Computed values

According to PBEsol, a V_Zr⁰ center (site 2 of 3) in monoclinic TiZr5N6 (C2/m, no. 12) (36-atom cell, from the pure elements) (remark: doubtful) has a formation energy of 3.23 eV. According to HSE06, a V_In⁰ center in hexagonal In2Se (P6_3/mmc, no. 194) (24-atom cell, In-rich) (remark: doubtful: it includes the strain energy of another functional's geometry) has a formation energy of -0.28 eV. According to PBEsol, a V_Ti⁰ center in cubic Rh7Ti (Fm-3m, no. 225) (32-atom cell, Ti-rich) (remark: doubtful) has a formation energy of 3.95 eV. At the r2SCAN level, a Se_Te⁰ center (site 7 of 7) in rhombohedral V3WSeTe7 (R3m, no. 160) (36-atom cell, from the pure elements) (remark: doubtful: it includes the strain energy of another functional's geometry) shows a formation energy of -0.69 eV. At the PET-OMAD-S (machine-learned potential) level, a H_i⁰ center in rhombohedral GeSb2S4 (R3m, no. 160) (28-atom cell, from the pure elements) (remark: doubtful: it includes the strain energy of another functional's geometry) shows a formation energy of 0.04 eV. According to r2SCAN, a H_i⁰ center in rhombohedral BN (64-atom cell, B-rich) (remark: doubtful: it includes the strain energy of another functional's geometry) has a formation energy of 3.50 eV. At the MACE-MPA-0 (machine-learned potential) level, a V_H⁰ center in cubic Na3TeH (Pm-3m, no. 221) (40-atom cell, from the pure elements) shows a formation energy of 1.03 eV. At the r2SCAN level, a V_S⁰ center (5-fold site) in tetragonal Sn4S5 (I4/m, no. 87) (36-atom cell, S-rich) shows a formation energy of 0.50 eV.